DFT results

Q: What does DD-RSH-CAM give for Hf on Al's site in zinc-blende AlAs (F-43m)?
A: The distance from the Hf atom to its nearest neighbour, As (charge +1) is 2.57 Å, the displacement of the Hf atom from the lattice site (charge +1) is 0.09 Å, the distance from the Hf atom to its nearest neighbour, As (charge 0) is 2.59 Å and the displacement of the Hf atom from the lattice site (charge 0) is 0.05 Å.

Task: estimate the DD-RSH-CAM result for Hf on Al's site in CuAu-ordered GaAlAs2 (P-4m2) (an ordered alloy).
Answer: distance from the Hf atom to its nearest neighbour, As (charge +1) 2.58 Å, displacement of the Hf atom from the lattice site (charge +1) 0.02 Å, distance from the Hf atom to its nearest neighbour, As (charge 0) 2.59 Å and displacement of the Hf atom from the lattice site (charge 0) 0.04 Å